First-principles data

| formula | space group | system | method | remark | result |
|---|---|---|---|---|---|
| C₃H₇NO₂Te | P2₁2₁2₁, #19 | - | HSE12s | doubtful | hole mass (harmonic mean over directions) 5.890 m_e |
| Al₃La₃RhSn₂ | P6̄2m, #189 | - | PET-MAD-S 1.6 (machine-learned potential) | - | bulk modulus 63 GPa |
| Br₅ClCsInPb | P1, #1 | - | mTASK | - | calculated band gap 4.03 eV |
| HfTi7O16 | P1 | +1% uniaxial strain along [001] | HSEsol | - | calculated smallest direct gap 3.872 eV |
| Pb₂Rh₃S₂ | R3̄m, #166 | +1.6% biaxial strain in the (0001) plane, other dimensions held | optB88-vdW | - | density of states within about 0.2 eV of the Fermi level 0.559 states/eV per atom; energy relative to the unstrained cell 6.939 meV/atom; mean in-plane stress, positive in tension 3.006 GPa |
| CoCu₅Ni₂ | I4/mmm, #139 | - | AM05+SOC | - | density of states within about 0.2 eV of the Fermi level 1.143 states/eV per atom; largest spin moment on one atom 1.416 μB; largest orbital moment on one atom, in size 0.127 μB |
| InGa3S4 | R3m | - | HSE06+D3 | - | volume 23.3 Å³/atom |
| CGaV₂ | P6₃/mmc, #194 | - | DFT-r2SCAN | - | volume 11.8 Å³/atom |
| AlNiTi₆ | Pm3̄, #200 | -0.5% biaxial strain in the (001) plane | PET-OMAD-S (machine-learned potential) | - | volume 15.1 Å³/atom |
| Sr2MgGeN | P21/m | - | PET-OMat-S (machine-learned potential) | - | formation energy -0.55 eV/atom |
| IrNi₄W | F4̄3m, #216 | -1.5% biaxial strain in the (001) plane, other dimensions held | OFR2 | - | density of states within about 0.2 eV of the Fermi level 1.019 states/eV per atom |
| Ca₂N₅Zr₂ | P4/mmm, #123 | on the lattice of Ba2Zr2N5 | DFT-r2SCAN | - | mean distance to the nearest neighbour 2.308 Å; mean distance from the Ca site to its first shell of neighbours 3.234 Å |